When a Ga vacancy neighboring F at an interstitial site in alpha-gallium(III) nitride (charge +1, spin 3/2, about C3v symmetry, nucleus: Ga with 4 N at 1.94 to 1.98 Å, 4.94 Å from the atom with the most spin) is calculated with PBEsol on HSE06 geometries (remark: a state with opposed spins is lower; the ground state is unsure; the isotropic part lacks core polarization), the isotropic ⁶⁹Ga hyperfine coupling a is -3.57 MHz and the axial ⁶⁹Ga hyperfine coupling b (A∥ = a + 2b) is 0.37 MHz.